Simulation summary

When a neutral tin vacancy (VSn) in calcium tin oxide (Ca<sub>6</sub>Sn<sub>2</sub>O) in Fm-3m, no. 225 (36 atoms per supercell, pure elements as reference) is calculated with SevenNet-0 (machine-learned potential), the defect formation enthalpy ΔH<sub>f</sub> is 2.46 eV.

When Zn substituting for Al in Zr2V3Al in R-3m (1 in 4) is calculated with GAM, the substitution energy E<sub>sub</sub> is 0.83 eV.